r2SCAN meta-GGA gives MgB16N16 [P3m1] a formation energy per atom of -1.2 eV atom⁻¹. r2SCAN meta-GGA gives Ir₂MnRe [P4/mmm] a formation energy per atom of -0.3 eV atom⁻¹. r2SCAN meta-GGA gives SnCs₄Te₂Se₂ [Pnma] a formation energy per atom of -1.2 eV atom⁻¹. r2SCAN meta-GGA gives BTe [C2/m] a formation energy per atom of 0.1 eV atom⁻¹. r2SCAN+rVV10 predicts that Ge [I-43m] has a formation energy per atom of 0.1 eV atom⁻¹. r2SCAN meta-GGA gives Ra4CuAsS3 [P-3m1] a formation energy per atom of -1.8 eV atom⁻¹. r2SCAN meta-GGA gives Ti₆Sc₂N₇ [P4₃32] a formation energy per atom of -1.9 eV atom⁻¹. r2SCAN+rVV10 gives Cd₃₁Hg₅Te₂₈Se₈ [P-4m2] a formation energy per atom of -0.5 eV atom⁻¹. r2SCAN+rVV10 gives La₃Ba₅Sb₆ [P2₁] a formation energy per atom of -1.3 eV atom⁻¹. r2SCAN+rVV10 predicts that NiMgO₃ [P-31c] has a formation energy per atom of -1.8 eV atom⁻¹. r2SCAN meta-GGA predicts that sodium orthoborate (Na₃BO₃) [P6₃/m] has a formation energy per atom of -2.1 eV atom⁻¹. r2SCAN+rVV10 gives Ga₂CaBa₂N₄ [Pnna] a formation energy per atom of -0.8 eV atom⁻¹. r2SCAN meta-GGA predicts that Al₃BC₃ [P6₃/mmc] has a formation energy per atom of -0.2 eV atom⁻¹. r2SCAN+rVV10 predicts that K4Bi2Si2O7(CO3)2 [R-3m] has a formation energy per atom of -2.1 eV atom⁻¹. r2SCAN meta-GGA gives ZrScN₂ [R-3m] a formation energy per atom of -2.1 eV atom⁻¹. r2SCAN+rVV10 predicts that ZnMg₃N [Pm-3m] has a formation energy per atom of -0.4 eV atom⁻¹. r2SCAN meta-GGA gives FeRu2Bi [Fm-3m] a formation energy per atom of 0.3 eV atom⁻¹. r2SCAN meta-GGA gives Al₁₆Pd₇Hf₆ [Fm-3m] a formation energy per atom of -0.8 eV atom⁻¹. r2SCAN+rVV10 predicts that AlInSi₂Se₄S₂ [I4/mcm] has a formation energy per atom of -0.7 eV atom⁻¹. r2SCAN+rVV10 gives FeMoSi [Cmcm] a formation energy per atom of -0.4 eV atom⁻¹. r2SCAN meta-GGA predicts that manganese tetraboride (MnB₄) [Pnnm] has a formation energy per atom of -0.2 eV atom⁻¹. r2SCAN+rVV10 predicts that W₃SbSe₅ [Cm] has a formation energy per atom of -0.4 eV atom⁻¹. r2SCAN meta-GGA predicts that GeSBrCl [Pna2₁] has a formation energy per atom of -0.7 eV atom⁻¹. r2SCAN meta-GGA gives CoZr₃CsP₂S₂ [P2₁/m] a formation energy per atom of -1.4 eV atom⁻¹. r2SCAN+rVV10 gives Sc₁₈CsTe₂₁ [P-62m] a formation energy per atom of -1.4 eV atom⁻¹. r2SCAN meta-GGA predicts that Al₂Rh₃Ti [P4/nmm] has a formation energy per atom of -1.1 eV atom⁻¹. r2SCAN meta-GGA predicts that SnSbF₅ [Cc] has a formation energy per atom of -2.4 eV atom⁻¹. r2SCAN+rVV10 gives TiAlCsO₄ [Pna2₁] a formation energy per atom of -3.1 eV atom⁻¹. r2SCAN+rVV10 gives Ag₄Ba₄Cs [Pmmn] a formation energy per atom of -0.2 eV atom⁻¹. r2SCAN meta-GGA gives iron monoboride (FeB) [Pccn] a formation energy per atom of -0.1 eV atom⁻¹. In the lab, FeB (orthorhombic, Pnma) shows a formation enthalpy of -71.1 kJ/mol (298.15 K). r2SCAN+U gives Ca6Fe5Ge5O24 [I41/a] a formation energy per atom of -2.4 eV atom⁻¹. HSE06 hybrid DFT predicts that magnesium aluminate (MgAl₂O₄) [Imma] has a formation energy per atom of -3.1 eV atom⁻¹. When MgAl2O4 (cubic, Fd-3m) is measured, the formation enthalpy is -2315 kJ/mol.